First-principles data

Measurements on BN (P63/mmc) find a band gap of 6.0 eV (hexagonal). Within GW (G₀W₀@PBE), h-boron nitride [P6_3/mmc] is found to have a calculated band gap Eg of 4.9 eV.
Within Stillinger-Weber (force field), trigonal Cd3 S2 Se1 [P3m1] (-2% biaxial strain in the (0001) plane) is found to have a volume per atom of 25 Å³ per atom.
monoclinic As1 B4 P1 Sb2 [Pm] was studied in PET-OMat-S (machine-learned potential), where its incompressibility equals 116 GPa.
Within DFT-PBE, GaAlBi2 [P-4m2] (+2% uniaxial strain along [001], other dimensions held) (remark: without LO-TO splitting) is found to have an ω_max(Γ) of 259 cm^-1.
tetragonal ordered Sn0.5Ge0.5O [P4mm] was studied in rVV10, where its volume per atom equals 17 Å³ per atom.
hexagonal ordered Ba0.5Sr0.5Mg2 [P6_3mc] was studied in PET-OMat-S (machine-learned potential), where its incompressibility equals 23 GPa.
CdZn2S3 [P3m1] (-1.5% uniaxial strain along [11-20]) was studied in DFT-PBE, where its average transverse strain equals 0.429 %.
Within SevenNet-0 (machine-learned potential), rhombohedral Mg2 O6 Si1 Ti1 [R-3] (R-3 order with 100% unlike pairs) is found to have a volume per atom of 10 Å³ per atom.
Within GFN1-xTB (tight binding), a two-dimensional (2D) nanosheet of ordered Ta0.5Nb0.5MoSe4 (+1.5% uniaxial strain in its plane, at right angles to a shortest lattice vector, other dimensions held) is found to have a strain energy per atom of 1.593 meV atom⁻¹ and a σ2D (uniaxial, tensile positive) of 1.044 N/m.
Ru2GeSi [P21] (+3% uniaxial strain along [100]) was studied in DFT-PBEsol, where its volume per atom equals 14 Å³ per atom.
orthorhombic mercury(I) tellurite [Pma2] was studied in DFT (LDA), where its calculated band gap Eg equals 1.9 eV.
Within DFT-PBE, Al4P3As [R3m] (+6.75% shear strain between [1-100] and [0001]) is found to have a softest optical mode frequency at q = 0 (negative if unstable) of 65.79 cm^-1, a ⟨ε∞⟩ of 8.540 and a directionally averaged long-wavelength refractive index of 2.922.